* Pd7Ge in Fm-3m: DFT (r2SCAN) atomic volume 14.9 Å^3/atom
* intermetallic Pt3Co3Ni4 in P3m1: MACE-MPA-0 (machine-learned potential) atomic volume 12.7 Å^3/atom